Computed values

Q: What does r²SCAN+rVV10 give for monoclinic Sn3Hg3Se2Te4 (Cm, #8)?
A: The density is 8.027 g/cc, the nearest-neighbor distance averaged over all atoms is 2.935 Å, the a-axis length is 22.41 Å, the unit-cell parameter b is 4.295 Å, the length of lattice vector c is 7.402 Å and the interaxial angle β in the conventional cell is 109.2 degrees.

Q: What does r²SCAN+D3(BJ) give for trigonal TiPt4S3Se7 (P3m1, #156)?
A: The density is 7.936 g/cc, the nearest-neighbor distance averaged over all atoms is 2.477 Å, the a-axis length is 3.640 Å, the length of lattice vector c is 26.94 Å and the ⟨d_NN⟩ (Ti site, 6-fold coordination) is 2.570 Å.

Q: What does DFT-PBEsol give for monoclinic Hg2GaAlCl4 (Cm, #8)?
A: The density is 4.766 g/cc, the nearest-neighbor distance averaged over all atoms is 2.432 Å, the a-axis length is 5.922 Å, the length of lattice vector c is 6.056 Å, the interaxial angle β in the conventional cell is 98.31 degrees and the ⟨d_NN⟩ (Ga site, 8-fold coordination) is 3.075 Å.

Q: What does DFT (r2SCAN) give for cubic IrRu3 (Pm-3m, #221)?
A: The density is 14.95 g/cc, the nearest-neighbor distance averaged over all atoms is 2.689 Å, the a-axis length is 3.803 Å and the ⟨d_NN⟩ (Ru site, 12-fold coordination) is 2.689 Å.